{"compound": "a-InGaZnO4, initially bare, with O swapped for 2 Br at 0.9 nm⁻²", "system": "recoil ejection of ZnBr from the surface, single trajectory, E_recoil = 12.58 eV, ZnBr with its bridging ligands kicked collectively along the outward normal, 2 Zn–O + 1 Zn–Br + 1 Br–Zn bonds to the surface, Zn depth 1.53 Å below the top atom, cell area 1.16 nm², 0 K", "method": "r2SCAN molecular dynamics", "remark": "a learned potential made the glass", "rise of the ZnBr (at 106.15 fs) [Å]": 3.52, "rise of the ZnBr (at 130.15 fs) [Å]": 4.05, "rise of the ZnBr (at 157.14 fs) [Å]": 4.54, "rise of the ZnBr (at 187.14 fs) [Å]": 5.03}
{"compound": "bixbyite Y2O3", "system": "Ge_Y-Si_Y associate, defect charge +2, Y site with CN = 6, host d(Y–O) = 2.25–2.33 Å", "method": "r²SCAN", "remark": "such values missed their lab check, which had only other elements", "initial-state Y 3d binding-energy shift from the perfect crystal (one atom 3.1 Å from the defect's centre, the lower in value of 2 sorts there) [eV]": 0.63, "initial-state Y 3d binding-energy shift from the perfect crystal (one atom 3.1 Å from the defect's centre, the higher in value of 2 sorts there) [eV]": 0.96, "initial-state Y 3d binding-energy shift from the perfect crystal (one atom 3.3 Å from the defect's centre) [eV]": 0.98, "initial-state Y 3d binding-energy shift from the perfect crystal (one atom 4.7 Å from the defect's centre) [eV]": 0.30, "initial-state Y 3d binding-energy shift from the perfect crystal (one atom 5.4 Å from the defect's centre) [eV]": 0.17}
{"compound": "bare W(110)", "system": "N atom (in C2H6N; bonded to 2 C, and to 2 W of the surface; one of 2 alike) of the adsorbed product of the step Ti(NMe2)3* → Ti(NMe2)2* + NMe2* (earlier: Ti(NMe2)4 dissociates at its bond to NMe2), coverage 0.88 per nm²", "method": "PBEsol ΔSCF on r2SCAN+rVV10 geometries", "remark": "its lab check passed, but had no case like this; the product may have lower forms", "core-level N 1s binding energy (from the Fermi level, calibrated to one measured line) [eV]": 398.78}
{"compound": "six-coordinate site of α-AlF3(01-12)", "system": "reaction Al(SCH3)* + F* + CH3SH(g) → Al(SCH3)2* + HF(g) at a top Al atom (originally bonded to 6 F), cell area 1.92 nm²", "method": "RPBE//r2SCAN+rVV10", "remark": "not checked against measurements", "reaction energy of the ligand's uptake [eV]": 1.19}
{"compound": "ordered Hf0.5Zr0.5O2", "space_group": "Pc, #7", "system": "point defect Au_Hf, net magnetization 1 μB (q = -2), 0 μB (q = -3)", "method": "DD-r2SCAN", "remark": "it has rearranged away from the named sites; one vibration describes it poorly; such barriers missed their lab check, and real ones can be far lower", "classical capture barrier from the configuration-coordinate curves (electron capture at charge -2) [eV]": 0.80, "Marcus capture barrier (electron capture at charge -2) [eV]": 0.15}
{"compound": "intermediate of the ScCl2(H2O)-NHSc(OH)2(H2O) + HF reaction (ScN cluster model, Sc–N cleavage, in water)", "system": "3 further explicit waters, etchant at 1 mol/L, a path on which the metal first binds the new group; at this point: with the bond whole and a new group other than water on the metal", "method": "ωB97M-V/SMD//B3LYP-D4", "Sc-N Wiberg bond order (bond to the leaving group)": 0.51, "intrinsic atomic orbital charge on the central Sc [e]": 1.18, "intrinsic atomic orbital charge on the leaving N [e]": -0.99, "Sc-F Wiberg bond order (new bond)": 0.52}
{"compound": "alpha-cristobalite SiO2 (101) surface carrying 4.9 × 10¹⁴ single silanols/cm²", "system": "band of the Hf-O stretch of O bonded to Al and Hf (mixed with the Al-O stretch of O bonded to Al and Hf; one mode per cell) at the reacting site after the step Al-O-H* + HfCl4 → Al-O-HfCl3* + HCl (earlier: AlMe3 monomer binds at O-H and loses Me as CH4, then H2O replaces the grafted group's Me with OH, releasing CH4 (twice)), simulation cell of 1.6 nm²", "method": "PBEsol", "remark": "such values missed their lab check in r2SCAN+rVV10; the product may have lower forms", "harmonic wavenumber [cm-1]": 926}
{"compound": "SiCH3 on the Co/Si-terminated (100) surface of CoSi at an initial N coverage of 6.8 atoms nm⁻²", "system": "A = 1.17 nm²", "method": "rev-vdW-DF2", "remark": "the surface itself rearranges; the layer rearranges into a lower form than its reference; may include a further rebuilding of the surface", "net Bader charge on the adsorbate [e]": 0.46, "work function change on adsorption [eV]": -0.35, "highest harmonic wavenumber of the adsorbate [cm-1]": 3034}
{"compound": "pristine monoclinic HfO2(-111)", "system": "C atom (bonded to 3 H and C; one of 4 alike) of intact adsorbed Si(OEt)4, coverage 0.76 × 10¹⁴ cm⁻²", "method": "PBEsol ΔSCF on r2SCAN+rVV10 geometries", "remark": "not checked against measurements", "core-level C 1s binding-energy shift (relative to C bonded to 3 H and C in gaseous Si(OEt)4) [eV]": -0.04}
{"compound": "HfO2:La,V (3.12 and 3.12 cat%, respectively) in the monoclinic P21/c phase", "system": "zero external stress, random alloy modelled by one Hf30LaVO64 SQS", "method": "PBEsol", "remark": "not checked against measurements", "mean optical permittivity": 5.15}
{"compound": "3C-SiC", "space_group": "F-43m", "system": "interstitial Au", "method": "r²SCAN", "remark": "the guest may have taken a host atom's site", "Bader charge of the Au atom (defect charge +2) [e]": -0.06}
{"compound": "Si(110) slab with H atoms on the remaining surface sites", "system": "band of the bend of SiH bonded to three Si (4 modes per cell) beside the reacting site before the step PH3(g) → PH2* + H* (at two bonded surface atoms (bare Ge and bare Ge)), simulation cell of 1.3 nm²", "method": "rev-vdW-DF2", "harmonic wavenumber (intensity-weighted mean) [cm-1]": 603}